A Si dangling bond (backed by three Si, a centre of the Pb family) near the interface of Si4O5N2 on (001)-oriented Si (0.9 Å into the Si from interface 1, total charge 0, reaction: Si• + HF → Si-F + H) was studied in LC-ωPBE (remark: one path at one site in one model; an end point may not be fully relaxed; not checked against measurements), where its reaction energy from separated reactants to separated products equals 0.66 eV.